Computed values

DFT (PBEsol) predicts that the point defect Ir(Zn) in indium gallium zinc oxide (space group R3m) (ordered model, charge +3) (remark: its small supercell probably lowers the symmetry) has an iridium–oxygen distance for the 3 closest oxygen neighbors of 1.87 Å, an Ir–O bond-stretching force constant (3 nearest O neighbours) of 23.0 eV/Å², an Ir–O distance (4th nearest O atom) of 2.00 Å, a bond-stretching force constant k between Ir and its 4th closest O atom of 9.9 eV/Å², an Ir–O distance (5th nearest O atom) of 2.06 Å and a bond-stretching force constant k between Ir and its 5th closest O atom of 8.2 eV/Å².